First-principles data

bare Ru(0001) surface, reaction [C2H3O2]* + Hf(OtBu)4 → OtBu* + [C2H3O2]Hf(OtBu)3* (Hf(OtBu)4 = tetrakis(tert-butoxo)hafnium) at a full inhibitor layer of acetic acid (bound by AcOH → C2H3O2* + ½ H2; 7.6 per nm²), less one molecule per cell,, 1.57 nm² cell, gas at 10 Pa by transition-state theory on optB88-vdW//r2SCAN+rVV10 (remark: not checked against measurements; from a constrained structure, not a true saddle; its electronic state is in doubt; the final products' energy is unknown; with estimated vibrations) → log10 of the site-normalised net rate (s⁻¹) at 150 °C, parallel reactions not considered -49.4, log10 of the site-normalised net rate (s⁻¹) at 250 °C, parallel reactions not considered -41.0, log10 of the site-normalised net rate (s⁻¹) at 350 °C, parallel reactions not considered -35.2
gas-phase dissociation HMe-amd → CH3NCCH3 + NHMe, parent molecule: N,N'-dimethylacetamidine by r2SCAN-D4//ωB97X-D3(BJ) (remark: not checked against measurements) → energy required to break the bond at T = 0 K 3.63 eV